DFT results

- Ge₄OF₆ in R3: r2SCAN+rVV10 m_e* 2.29 m_0
- Pb2Hg3SSe4 in R3m: DFT-LDA m_e* 0.17 m_0
- chalcopyrite silver aluminium sulfide, +3% shear deformation between [110] and [001]: HSE06 hybrid DFT m_e* 0.24 m_0
- Ge4Sb2S7 in R-3m: r2SCAN+rVV10 m_e* 0.24 m_0
- HAlSeO₅ in C2/c: PBEsol+D3(BJ) m_e* 0.50 m_0
- BaMg₂Hg₃O₆ in C2/m: r2SCAN meta-GGA (remark: doubtful) m_e* 0.45 m_0
- modified spinel zinc silicate, -3.6% (100) biaxial strain: DFT (PBEsol) m_e* 0.31 m_0
- BaSnF₆ (barium hexafluorostannate) in Fm-3m, +0.8% (111) biaxial strain: r2SCAN meta-GGA m_e* 0.74 m_0